Calculated properties

| Compound | Space group | System | Functional | Result |
|---|---|---|---|---|
| Mg$_{2}$GeSe$_{4}$(1 0 1) surface | I$\bar{4}$2m, No. 121 | thickness t = 5.2 Å | TASK | electron affinity 3.45 eV |
| Ag$_{7}$Cu$_{2}$(1 0 0) surface | C2/m, No. 12 | thickness t = 17.3 Å | r²SCAN | surface energy 1.26 J/m² |
| Ti2PdCu2Zn2 | R-3m | neutral Zn-on-Pd antisite, 28-atom cell | HSE06 | density of states within about 0.4 eV of the Fermi level 0.302 states/eV per atom; spin polarisation near the Fermi level 3.85 %; net spin moment of the cell 5.174 μB; largest spin moment on one atom 0.550 μB |
| Ca$_{2}$Pd$_{4}$CuAs$_{3}$ | P$\bar{4}$m2, No. 115 | - | r²SCAN | lattice constant a 4.246 Å; lattice constant c 10.22 Å |